Formula; System; Method; Remark; I_IR per cell (E ⊥ surface) [km/mol]
otherwise H-terminated Si(110); band of the Si-H stretch of SiH bonded to three Si (2 modes per cell) at the reacting site before the step SiH3Cl(g) → SiH3* + Cl* (at two bonded surface atoms (bare Si and bare Si)), simulation cell of 1.3 nm²; r²SCAN+rVV10; "not checked against measurements; this method's intensities are noisy on Si and Ge, and weak ones by twofold or more"; 19